clean amorphous HfO2, reaction [C6H5N]H* + Ru(EtCp)2 → [C6H5N]Ru(EtCp)* + EtCpH (Ru(EtCp)2 = bis(ethylcyclopentadienyl)ruthenium) at a full inhibitor layer of aniline (bound by aniline → C6H6N* + H*; 1.7 per nm²), A = 1.19 nm², P = 10 Pa
functional: transition-state theory on HSE06-D3(BJ)//r²SCAN+rVV10
remark: not checked against measurements; crowded by its periodic images; one patch of a glass that a learned potential made; with estimated vibrations
log₁₀ of the net reaction rate per surface site (s⁻¹) at 150 °C, side reactions ignored: -28.8
log₁₀ of the net reaction rate per surface site (s⁻¹) at 250 °C, side reactions ignored: -23.4
log₁₀ of the net reaction rate per surface site (s⁻¹) at 350 °C, side reactions ignored: -19.7